Simulation summary

## CaBiTiO$_{5}$ (P2$_{1}$/c)
DFT-r2SCAN results
mean Bader basin volume (Ca): 12.6 Å³
mean Bader basin volume (Bi): 17.5 Å³
mean Bader basin volume (Ti): 8.1 Å³
mean Bader basin volume (O): 17.7 Å³

## silicon diphosphate (P6$_{3}$/m)
DFT-r2SCAN results
mean Bader basin volume (Si): 2.4 Å³
mean Bader basin volume (P): 2.7 Å³
mean Bader basin volume (O): 14.5 Å³

## Y$_{3}$Mg$_{3}$Pd$_{2}$Ag (P$\bar{6}$2m)
DFT-r2SCAN results
mean Bader basin volume (Y): 17.7 Å³
mean Bader basin volume (Mg): 8.8 Å³
mean Bader basin volume (Pd): 38.7 Å³
mean Bader basin volume (Ag): 42.6 Å³

## CaMn$_{3}$(CO$_{3}$)$_{4}$ (R32)
r2SCAN+U results
mean Bader basin volume (Ca): 12.5 Å³
mean Bader basin volume (Mn): 10.2 Å³
mean Bader basin volume (C): 3.0 Å³
mean Bader basin volume (O): 13.8 Å³

## Zr2TiCo3 (Imma)
DFT-r2SCAN results
mean Bader basin volume (Zr): 14.1 Å³
mean Bader basin volume (Ti): 10.6 Å³
mean Bader basin volume (Co): 18.0 Å³

## Y$_{4}$Se$_{3}$ (R$\bar{3}$m)
r2SCAN+rVV10 results
mean Bader basin volume (Y): 21.3 Å³
mean Bader basin volume (Se): 31.1 Å³

## KSmP$_{2}$S$_{6}$ (P2$_{1}$)
DFT-r2SCAN results
mean Bader basin volume (K): 21.7 Å³
mean Bader basin volume (Sm): 17.9 Å³
mean Bader basin volume (P): 10.8 Å³
mean Bader basin volume (S): 30.5 Å³

## LaCu$_{2}$Sn$_{2}$ (I4/mmm)
DFT-r2SCAN results
mean Bader basin volume (La): 23.9 Å³
mean Bader basin volume (Cu): 16.7 Å³
mean Bader basin volume (Sn): 25.6 Å³

## Na$_{2}$Ge$_{3}$P$_{3}$ (C2/m)
DFT-r2SCAN results
mean Bader basin volume (Na): 10.4 Å³
mean Bader basin volume (Ge): 21.6 Å³
mean Bader basin volume (P): 31.7 Å³

## SrHf(AsO$_{4}$)$_{2}$ (P$\bar{3}$)
DFT-r2SCAN results
mean Bader basin volume (Sr): 17.8 Å³
mean Bader basin volume (Hf): 9.9 Å³
mean Bader basin volume (As): 7.5 Å³
mean Bader basin volume (O): 16.7 Å³

## LiPb$_{2}$BiSe$_{4}$ (P2/m)
r2SCAN+rVV10 results
mean Bader basin volume (Li): 4.2 Å³
mean Bader basin volume (Pb): 25.1 Å³
mean Bader basin volume (Bi): 23.7 Å³
mean Bader basin volume (Se): 33.3 Å³

## Ba5CaAu4 (C2/m)
DFT-r2SCAN results
mean Bader basin volume (Ba): 43.7 Å³
mean Bader basin volume (Ca): 16.0 Å³
mean Bader basin volume (Au): 45.5 Å³

## Ca3AgGa3 (C2/m)
DFT-r2SCAN results
mean Bader basin volume (Ca): 15.8 Å³
mean Bader basin volume (Ag): 27.4 Å³
mean Bader basin volume (Ga): 32.1 Å³

## CaYMgIn (F-43m)
DFT-r2SCAN results
mean Bader basin volume (Ca): 15.5 Å³
mean Bader basin volume (Y): 22.0 Å³
mean Bader basin volume (Mg): 26.0 Å³
mean Bader basin volume (In): 46.9 Å³

## Zr$_{2}$Pd$_{4}$GaAl (P$\bar{3}$m1)
DFT-r2SCAN results
mean Bader basin volume (Zr): 14.1 Å³
mean Bader basin volume (Pd): 21.2 Å³
mean Bader basin volume (Ga): 14.8 Å³
mean Bader basin volume (Al): 8.6 Å³

## TiRuPt (Amm2)
DFT-r2SCAN results
mean Bader basin volume (Ti): 9.1 Å³
mean Bader basin volume (Ru): 16.2 Å³
mean Bader basin volume (Pt): 18.6 Å³

## PdAg6Au (P-6m2)
DFT-r2SCAN results
mean Bader basin volume (Pd): 17.6 Å³
mean Bader basin volume (Ag): 16.5 Å³
mean Bader basin volume (Au): 19.5 Å³

## Ba$_{6}$N$_{3}$Br$_{2}$Cl (C2/m)
r2SCAN+rVV10 results
mean Bader basin volume (Ba): 27.6 Å³
mean Bader basin volume (N): 21.6 Å³
mean Bader basin volume (Br): 37.7 Å³
mean Bader basin volume (Cl): 34.0 Å³

## Y$_{5}$Fe$_{2}$Se$_{2}$ (Cmcm)
DFT-r2SCAN results
mean Bader basin volume (Y): 19.2 Å³
mean Bader basin volume (Fe): 25.1 Å³
mean Bader basin volume (Se): 32.2 Å³

## Ti2Fe2IrPdAl2 (P-4m2)
DFT-r2SCAN results
mean Bader basin volume (Ti): 9.1 Å³
mean Bader basin volume (Fe): 15.1 Å³
mean Bader basin volume (Ir): 25.4 Å³
mean Bader basin volume (Pd): 21.6 Å³
mean Bader basin volume (Al): 6.3 Å³

## CuMnPu$_{2}$O$_{8}$ (Cmmm)
r2SCAN+U results
mean Bader basin volume (Cu): 9.6 Å³
mean Bader basin volume (Mn): 7.2 Å³
mean Bader basin volume (Pu): 14.6 Å³
mean Bader basin volume (O): 12.3 Å³

## CaFe$_{4}$(PO$_{4}$)$_{4}$ (P$\bar{1}$)
r2SCAN+U results
mean Bader basin volume (Ca): 12.5 Å³
mean Bader basin volume (Fe): 10.6 Å³
mean Bader basin volume (P): 2.8 Å³
mean Bader basin volume (O): 16.7 Å³

## YRh$_{2}$B$_{2}$ (Fddd)
DFT-r2SCAN results
mean Bader basin volume (Y): 15.2 Å³
mean Bader basin volume (Rh): 18.2 Å³
mean Bader basin volume (B): 9.8 Å³

## ZrFeRh4Zn2 (P4/mmm)
DFT-r2SCAN results
mean Bader basin volume (Zr): 11.9 Å³
mean Bader basin volume (Fe): 10.5 Å³
mean Bader basin volume (Rh): 17.3 Å³
mean Bader basin volume (Zn): 11.3 Å³

## Ti$_{3}$O$_{4}$ (Fmm2)
r2SCAN+U results
mean Bader basin volume (Ti): 8.3 Å³
mean Bader basin volume (O): 12.1 Å³

## TaMo$_{3}$Ga$_{2}$C$_{2}$ (P3m1)
DFT-r2SCAN results
mean Bader basin volume (Ta): 13.6 Å³
mean Bader basin volume (Mo): 13.8 Å³
mean Bader basin volume (Ga): 16.9 Å³
mean Bader basin volume (C): 9.6 Å³

## K₂Sc₂USe₆ (C2/m)
r2SCAN+rVV10 results
mean Bader basin volume (K): 22.0 Å³
mean Bader basin volume (Sc): 10.9 Å³
mean Bader basin volume (U): 20.5 Å³
mean Bader basin volume (Se): 37.5 Å³

## LaCoRuP$_{2}$ (I$\bar{4}$m2)
DFT-r2SCAN results
mean Bader basin volume (La): 21.5 Å³
mean Bader basin volume (Co): 11.5 Å³
mean Bader basin volume (Ru): 15.9 Å³
mean Bader basin volume (P): 17.9 Å³

## C2H3Cd2N3O5S (C2/c)
r2SCAN+rVV10 results
mean Bader basin volume (Cd): 14.7 Å³
mean Bader basin volume (C): 8.5 Å³
mean Bader basin volume (O): 15.1 Å³
mean Bader basin volume (N): 13.1 Å³
mean Bader basin volume (H): 5.2 Å³
mean Bader basin volume (S): 3.5 Å³

## AgBi$_{5}$Te$_{8}$ (F$\bar{4}$3m)
r2SCAN+rVV10 results
mean Bader basin volume (Ag): 27.1 Å³
mean Bader basin volume (Bi): 28.4 Å³
mean Bader basin volume (Te): 44.5 Å³

## SrGe$_{4}$O$_{9}$ (P321)
DFT-r2SCAN results
mean Bader basin volume (Sr): 18.7 Å³
mean Bader basin volume (Ge): 7.0 Å³
mean Bader basin volume (O): 14.6 Å³

## rhodium diarsenide (Pnnm)
DFT-r2SCAN results
mean Bader basin volume (Rh): 16.3 Å³
mean Bader basin volume (As): 18.2 Å³